Calculated properties

- Sn₃Ge₈Si (Pmm2, No. 25), neutral Sn vacancy (next to 4 Ge), 24-atom supercell: PBEsol density of states N(E) averaged over approximately EF ± 0.4 eV 0.277 states/eV per atom
- Mg₄AuSn (R3̄m, No. 166): rMS-RPBEl density of states N(E) averaged over approximately EF ± 0.4 eV 0.368 states/eV per atom
- NiCu₃ (C2/m, No. 12), neutral Cu vacancy (site 3 of 3), 32-atom supercell: SCAN+rVV10 density of states N(E) averaged over approximately EF ± 0.4 eV 0.542 states/eV per atom
- SrCa₂LaIr (P2/m, No. 10), Rh on the Ir site, site fraction 1/6: r2SCAN density of states N(E) averaged over approximately EF ± 0.4 eV 0.713 states/eV per atom
- ZrNi₄In (F4̄3m, No. 216), Co on the Ni site, site fraction 1/16: vdW-DF-C09 density of states N(E) averaged over approximately EF ± 0.4 eV 0.869 states/eV per atom
- CaBi (P4/mmm, No. 123): HISS density of states N(E) averaged over approximately EF ± 0.4 eV 0.271 states/eV per atom
- Y₂RuNi₃Si₄ (P4̄m2, No. 115), Mn on the Ni site (4-fold site), site fraction 1/12: PBEsol density of states N(E) averaged over approximately EF ± 0.4 eV 0.431 states/eV per atom, spin polarization near EF -4.17 %, total magnetic moment per cell 2.194 μ_B, maximum site-projected spin moment 2.198 μ_B
- VNi₅In (P4/mmm, No. 123), Zn on the Ni site (10-fold site), site fraction 1/20: AM05 density of states N(E) averaged over approximately EF ± 0.4 eV 0.778 states/eV per atom
- Co₄Ni₃Ag (P4̄m2, No. 115), Al on the Co site (site 3 of 3), site fraction 1/16: PBEsol density of states N(E) averaged over approximately EF ± 0.4 eV 1.106 states/eV per atom, spin polarization near EF -59.70 %, total magnetic moment per cell 30.14 μ_B, maximum site-projected spin moment 1.717 μ_B
- La2ScZrAs4 (P2/m): HISS density of states N(E) averaged over approximately EF ± 0.4 eV 0.222 states/eV per atom
- Mn₄CoCu₃Zn₈ (Fmmm, No. 69): PBEsol density of states N(E) averaged over approximately EF ± 0.4 eV 0.552 states/eV per atom, spin polarization near EF -37.54 %, maximum site-projected spin moment 2.963 μ_B
- AlB2-type TiB₂, Cr on the Ti site, 25% Cr-doped: HSE06 density of states N(E) averaged over approximately EF ± 0.4 eV 0.135 states/eV per atom, spin polarization near EF 30.17 %, total magnetic moment per cell 2.144 μ_B, maximum site-projected spin moment 2.509 μ_B
- La2Ir4Ge3Si (C222): SG4 density of states N(E) averaged over approximately EF ± 0.4 eV 0.534 states/eV per atom
- V4Au2CN (P-3m1), Si substituting for C, 1 in 4: PBEsol density of states N(E) averaged over approximately EF ± 0.4 eV 0.728 states/eV per atom
- Zr₂WTiTe₈ (P1̄, No. 2), Ta on the Zr site, site fraction 1/6: rVV10 density of states N(E) averaged over approximately EF ± 0.4 eV 0.545 states/eV per atom
- Sc₃Hf₂N₄ (C2/m, No. 12): r2SCAN+rVV10+SOC density of states N(E) averaged over approximately EF ± 0.4 eV 0.297 states/eV per atom
- Ta4IrCo (P4/mcc), neutral Co-on-Ir antisite, 24-atom cell: PBEsol density of states N(E) averaged over approximately EF ± 0.4 eV 0.898 states/eV per atom
- CsCl-type RhAl, Ru on the Al site, 3.12% Ru-doped: mBEEF density of states N(E) averaged over approximately EF ± 0.4 eV 0.339 states/eV per atom
- Ca₂Co₂BC (Imma, No. 74): r2SCAN density of states N(E) averaged over approximately EF ± 0.4 eV 0.473 states/eV per atom, excess enthalpy over a mechanical mixture of P4/nmm CaCoC and P4/nmm CaCoB 6.868 meV per atom
- 6R-TaS₂, Au on the Ta site (site 1 of 2), site fraction 1/8: rev-vdW-DF2 density of states N(E) averaged over approximately EF ± 0.4 eV 0.516 states/eV per atom
- HfNiP (Pnma, No. 62), neutral P vacancy, 24-atom supercell: HSE12s density of states N(E) averaged over approximately EF ± 0.4 eV 0.382 states/eV per atom
- RhPtPdSn (Pmmm, No. 47), neutral Pt on the Sn site, 32-atom supercell: HSE06 density of states N(E) averaged over approximately EF ± 0.4 eV 0.708 states/eV per atom
- TaRu₃ (P6₃/mmc, No. 194): rVV10 density of states N(E) averaged over approximately EF ± 0.4 eV 1.231 states/eV per atom
- ZrTiPd6 (P63/mmc): v2-sregTM density of states N(E) averaged over approximately EF ± 0.4 eV 0.348 states/eV per atom